{"compound": "tetragonal ordered Hf₀.₅Zr₀.₅O₂", "space_group": "P4̄m2, No. 115", "system": "+4.5% shear strain between [001] and [110]", "method": "GW (G0W0@PBE)", "calculated Eg [eV]": 5.92}
{"compound": "trigonal WMo₃Se₄Te₄", "space_group": "P3m1, No. 156", "method": "HSE06", "calculated Eg [eV]": 0.83}